4H-SiC(11-20) with H on all other sites, reaction SiHCl3(g) → SiHCl2* + Cl* (dissociative adsorption; SiHCl2 goes to the C atom and Cl to the Si atom) at two bonded surface atoms (bare Si and bare C), periodic surface cell, 1.07 nm²
functional: RPBE//r²SCAN+rVV10
remark: r2SCAN+rVV10 missed its lab check on barriers
activation barrier (from the adsorbed state): 0.32 eV
transition-state energy (relative to the separated reactants): 0.60 eV
reverse barrier: 1.50 eV
overall barrier (largest rise from any state to a later one): 0.60 eV